Computed values

cubic Cs2AgScCl6 in Fm-3m was studied in r2SCAN+rVV10, where its bulk modulus K equals 34 GPa.
Within r2SCAN meta-GGA, monoclinic BiSc7In8Se16 in C2/m is found to have a bulk modulus K of 43 GPa.
Within r2SCAN meta-GGA, trigonal SrCa2As2 in P-3m1 is found to have a bulk modulus K of 40 GPa.
ScZr4N5 in C2/m was studied in r2SCAN meta-GGA, where its bulk modulus K equals 253 GPa.
Within r2SCAN meta-GGA, rhombohedral Ti8C3N2 in R-3m is found to have a bulk modulus K of 189 GPa.
Within r2SCAN+rVV10, hexagonal Re3Ni in P63/mmc is found to have a bulk modulus K of 367 GPa.
Within r2SCAN meta-GGA, monoclinic KCu3Se2 in C2/m is found to have a bulk modulus K of 43 GPa.
Within r2SCAN meta-GGA, trigonal Mn4FeGe3 in P-31m is found to have a bulk modulus K of 108 GPa.